Calculated properties

orthorhombic ZrMoGe(001) in Pnma, #62 was studied in r2SCAN meta-GGA, where its surface energy per unit area equals 2.3 J m⁻².
Within r2SCAN meta-GGA, L21 Cu2HfAl is found to have a V/N of 15 Å³ per atom.
Within HSE06+D3, ZnSe in P6222 (remark: with a line 69% as strong at 240 cm⁻¹) is found to have a dominant Raman peak frequency from the HSE06 hybrid functional of 176 cm-1.
orthorhombic Ta3Mo5 in Immm, #71 was studied in r2SCAN meta-GGA, where its hyperbolic bandwidth equals 0.00 eV, its C* value in CIELAB colour space equals 2, its L* equals 80, its CIELAB a* equals 2, its CIELAB b* equals 0.0 and its minimum principal-axis plasma energy ħω_p,min equals 5.80 eV.
Within r2SCAN meta-GGA, orthorhombic SmCoGa2 in Cmmm, #65 is found to have a crystal density of 7.79 g/cm³, an energy relative to competing phases of 69 meV per atom and a N(EF) of 0.53 per eV per atom.
La2Ni3Ge in R-3m was studied in r2SCAN meta-GGA, where its V/N equals 17 Å³ per atom.
The (30-1) surface of Cd2Zn2TeS3 in C2 was studied in r2SCAN+rVV10, where its ionization potential equals 6.0 eV.
Within r2SCAN+U, triclinic Sr2Co(SO3)3 in P-1, #2 is found to have a largest local moment of 2.59 Bohr magnetons, a magnetization of 0.00 T and an energy of the lowest non-ferromagnetic order relative to the ferromagnetic state of -1 meV per magnetic atom.